Simulation summary

The etch step (*O)3SiF + CF4(g) → (*O)2SiF2 + *OCF3 (CF4 breaking the Si-O back bond) on amorphous SiO2 with 4.1 OH per nm² (at the Si that starts bonded to F at 1.56, O at 1.61, O at 1.62 and O at 1.63 Å, whose 1.63 Å bond breaks, 1.45 nm² cell) was studied in r2SCAN+rVV10 (remark: one patch of a glass that a learned potential made; one site of one small amorphous model; the surface is metastable, as it has a lower form), where its Si-F distance at the transition state (a bond that the reaction forms) equals 1.72 Å, its O-C distance at the transition state (a bond that the reaction forms) equals 2.59 Å, its F-C distance at the transition state (a bond that the reaction breaks) equals 2.50 Å and its Si-O distance at the transition state (a bond that the reaction breaks) equals 1.71 Å. Within r2SCAN+rVV10, the etch step (*Si)2(*SiCl)Si• + CH3F(g) → (*Si)2(*SiCl)SiF + CH3(g) (the dangling bond taking F from CH3F) on Si(100)-(2×1), with one Cl on each dimer atom (1.18 nm² cell) is found to have a Si-F distance at the transition state (a bond that the reaction forms) of 1.85 Å, a F-C distance at the transition state (a bond that the reaction breaks) of 1.67 Å and a lower bound on the transition state's imaginary frequency of 681 cm-1.